At the r2SCAN on r2SCAN+rVV10 geometries level, a surface C atom (bonded to 3 H, and to O of the adsorbate; 1.2 Å below the adsorbate-free surface's top heavy atom) beside reacted H2O2 (split into CH4O (with CH3 from the slab, with no bond to the surface) and OH (on Si)) on α-cristobalite SiO2(101) with 2.4 OSiMe3 and 2.4 OH per nm² (coverage 0.61 per nm²) (remark: one of several forms of this termination; other products may be lower) shows a Bader charge of C (ground state) of 0.53 e and a Bader charge of C (with the core hole, counting its charge) of -0.60 e.